compound	system	theory	remark	stable charge across the gap of amorphous InGaZn4O7 [e]
a regular Zn atom (as a self-trapping site) near the interface of amorphous Al2O3 on amorphous InGaZn4O7	3.5 Å into the amorphous InGaZn4O7 from interface 2, at a site bonded to 4 O	r2SCAN	one site in one model; shallow levels aren't counted	0.00
O-site C with added H close to the a-HfO2/a-InGaZn4O7 interface	d_int = 3.7 Å (in a-InGaZn4O7, from interface #1)	HSE06	one site in one model; shallow levels aren't counted; the passivant doesn't stay bonded at the defect; includes a wider rearrangement of the stack	5